Simulation summary

the gas-phase oxidative-addition pathway from Pt(CH₃)₂ + GeH₄ to PtH(GeH₃)(CH₃)₂ was studied in ωB97X-D3(BJ), where its net charge on the Pt atom in reactant 1 by Hirshfeld partitioning equals 0.17 e, its Ge–H interatomic distance for the bond undergoing reaction in the second reactant equals 1.53 angstrom, its MBO(Ge–H) for the reacting bond in the second reactant equals 0.96 and its Ge Hirshfeld charge (reactant 2) equals 0.24 e.